First-principles data

formula  symmetry  system  method  result
CdZnS2  R3m, No. 160  -  DFT (LDA)  volume 21.4 Å³ per atom
MoReSe4  -  sheet, on the lattice of MoReS4  DFT (LDA)  density of states within about 0.2 eV of the Fermi level 0.374 states/eV per atom
OsPt2Ni  P4/mmm, No. 123  -  DFT-r2SCAN  volume 13.9 Å³ per atom
Ge5Si3  P3m1, No. 156  uniaxial strain ε = -1% along [11-20]  DFT-PBE  lattice constant a 3.985 Å; lattice constant c 13.09 Å; density 4.153 g/cm³; mean distance to the nearest neighbour 2.416 Å; shortest distance from Si to its first shell of neighbours 2.358 Å; longest distance from Si to its first shell of neighbours 2.449 Å